Within HSE06, CsBaN3O6 (space group R3) (on the lattice of CsCaN3O6) is found to have a theoretical E$_{g}$ (direct) of 4.237 eV.
GaAl$_{4}$N$_{5}$ (space group Immm) (+3% axial strain in the [010] direction) was studied in r2SCAN, where its theoretical E$_{g}$ (direct) equals 4.321 eV.